crystal & symmetry & case & theory & result \\
\hline
SnGe$_{3}$ & C2/m & - & PET-OMat-S (machine-learned potential) & formation energy 0.0 eV atom⁻¹ \\
Zn$_{2}$Ge$_{2}$AsP$_{3}$ & C2 & at 4.5 GPa & SCAN & conduction-band effective mass 0.36 mₑ \\